Simulation summary

Compound & Space group & Method & Result \\
\hline
CrAsO4 & P-421m & r2SCAN+U & E_compound − E_competing phases 18 meV atom⁻¹ \\
Mo₂Be₁₀C₇ & R3̄m, No. 166 & r2SCAN & E_compound − E_competing phases 1 meV atom⁻¹; cohesive energy E_c 5.66 eV/atom \\
InCl & P4/nmm, No. 129 & r2SCAN+rVV10 & E_compound − E_competing phases 34 meV atom⁻¹ \\
LaIrPtSi₂ & I4mm, No. 107 & r2SCAN & E_compound − E_competing phases 146 meV atom⁻¹ \\
MgPuO₂(OH)₄·2H₂O & P1, No. 1 & r2SCAN+rVV10 & E_compound − E_competing phases 37 meV atom⁻¹ \\
Zr₃Os₃Ge₂B & P6̄2m, No. 189 & r2SCAN & E_compound − E_competing phases -8 meV atom⁻¹ \\
Mn₂Ir₂Al & I4/mmm, No. 139 & r2SCAN & E_compound − E_competing phases 28 meV atom⁻¹; density of states at the Fermi level 0.24 per eV per atom \\
CsLiF₂ & C2/c, No. 15 & r2SCAN & E_compound − E_competing phases -3 meV atom⁻¹ \\
Ca₄NiPt₄Ag & Pmmm, No. 47 & r2SCAN & E_compound − E_competing phases 22 meV atom⁻¹ \\
Mn3SbN & P-4m2 & r2SCAN & E_compound − E_competing phases 30 meV atom⁻¹ \\
Ca₄FeO₅ & R3̄m, No. 166 & r2SCAN+U & E_compound − E_competing phases 27 meV atom⁻¹ \\
CoV₂O₆ & I4/mmm, No. 139 & r2SCAN+U & E_compound − E_competing phases 39 meV atom⁻¹ \\
BeP2O6 & P61 & r2SCAN+rVV10 & E_compound − E_competing phases 44 meV atom⁻¹ \\
CrVO₃ & P1, No. 1 & r2SCAN+rVV10 & E_compound − E_competing phases 12 meV atom⁻¹ \\
GaAl₂CrO₆ & Cm, No. 8 & r2SCAN+U & E_compound − E_competing phases 62 meV atom⁻¹ \\
BaCuThPS₂ & Cmcm, No. 63 & HSE06 & E_compound − E_competing phases 45 meV atom⁻¹ \\
La₂PtH₄O₂ & Cmce, No. 64 & r2SCAN & E_compound − E_competing phases -150 meV atom⁻¹ \\
LaAsS & Pnma, No. 62 & r2SCAN & E_compound − E_competing phases -95 meV atom⁻¹ \\
CdPoO3 & Cc & r2SCAN+rVV10 & E_compound − E_competing phases 26 meV atom⁻¹ \\
Y₂Sc₃Cu₅Ge₅ & R3m, No. 160 & r2SCAN & E_compound − E_competing phases 34 meV atom⁻¹; cohesive energy E_c 4.64 eV/atom \\
YFe₂AsN & Cmcm, No. 63 & r2SCAN & E_compound − E_competing phases 27 meV atom⁻¹; density of states at the Fermi level 0.27 per eV per atom \\
Li₂AgBiO₄ & P2/m, No. 10 & r2SCAN & E_compound − E_competing phases 34 meV atom⁻¹ \\
Cs₂Co₂O₅ & Aea2, No. 41 & r2SCAN+U & E_compound − E_competing phases 104 meV atom⁻¹ \\
Ba₂Sr₅I₁₂ & P3̄m1, No. 164 & r2SCAN & E_compound − E_competing phases 58 meV atom⁻¹; cohesive energy E_c 3.32 eV/atom \\
PdAuPb & Pnma, No. 62 & r2SCAN & E_compound − E_competing phases 16 meV atom⁻¹ \\
BaCuVSe₄ & I4̄, No. 82 & r2SCAN+rVV10 & E_compound − E_competing phases -13 meV atom⁻¹ \\
Ca₃Gd₂Nb₅N₁₀ & R3̄m, No. 166 & r2SCAN & E_compound − E_competing phases 38 meV atom⁻¹ \\
Cu2ZnGeSe4 & P-42c & r2SCAN & E_compound − E_competing phases 3 meV atom⁻¹; cohesive energy E_c 3.35 eV/atom \\
Li₂FeAlO₄ & C222₁, No. 20 & r2SCAN+U & E_compound − E_competing phases 44 meV atom⁻¹ \\
TlGa₂ClF₆ & Cm, No. 8 & r2SCAN & E_compound − E_competing phases 24 meV atom⁻¹ \\
Be₁₁C₄N₂ & I4/mmm, No. 139 & r2SCAN & E_compound − E_competing phases 43 meV atom⁻¹ \\
LiNiPd₂ & Cmmm, No. 65 & r2SCAN & E_compound − E_competing phases 44 meV atom⁻¹ \\